cubic iron aluminum carbide (Fe6Al2C) (Fm-3m)
functional: r2SCAN
volume: 11.5 Å³ per atom

orthorhombic bismuth gallium oxide (BiGaO3) (Cmcm), (130) face
functional: r2SCAN
surface energy: 0.48 J/m²

monoclinic Na21MgZr12O37N (Pm)
functional: HSE06
net magnetic moment: 0.00 μB per atom

triclinic titanium germanide (Ti5Ge) (P-1)
functional: r2SCAN
largest atomic moment: 0.82 μB
magnetisation: 0.02 T
size of the spin polarisation at Fermi level: 3 %

monoclinic strontium iron carbide (SrFeC) (P21/c), (100) face
functional: r2SCAN
surface energy: 0.45 J/m²

tetragonal zinc tin selenide (Zn2SnSe4) (I-42m), light: 520, lifetime: 1, gap: HSE06, bands: semilocal
functional: HSE06, with r2SCAN's spin-orbit correction
calculated band gap in the cell: 1.96 eV

monoclinic zinc indium phosphide (Zn4InP5) (P21/m)
functional: r2SCAN+rVV10
volume: 19.6 Å³ per atom

rhombohedral vanadium molybdenum manganese boride (VMo2MnB8) (R3m)
functional: PBEsol
volume: 8.2 Å³ per atom

hexagonal manganese ruthenium tin germanide (Mn3Ru3Sn2Ge) (P-62m)
functional: r2SCAN
net magnetic moment: 1.44 μB per atom

TiNbAs (Pnma)
functional: r2SCAN
calculated band gap: 0.00 eV

MnSnS2 (C2/c)
functional: r2SCAN+rVV10
net magnetic moment: 0.00 μB per atom

orthorhombic cobalt molybdenum nitride (Co3MoN4) (Pmn21)
functional: r2SCAN
bulk modulus: 137 GPa

Mg2Pd3Ti2O12 (P-1)
functional: r2SCAN+U
volume: 11.1 Å³ per atom

rhombohedral Bi2Sb2S3 (R-3m)
functional: r2SCAN+rVV10
volume: 27.7 Å³ per atom

monoclinic Al6Be3GeSi2N12 (Pc), (010) face
functional: r2SCAN
ionization potential: 5.71 eV

tetragonal intermetallic Mn11Pd21 (P4/mmm), (100) face
functional: r2SCAN
surface energy: 1.65 J/m²